First-principles data

crystal & space group & functional & reflection dip wavelength λ_dip [nm] & reflectivity at the dip [%] \\
\hline
tetragonal CdHo₂Ge₂ & P4/mbm & DFT-r2SCAN & 690 & 44 \\
YHf4Rh5 & P4/mmm & DFT-r2SCAN & 460 & 32 \\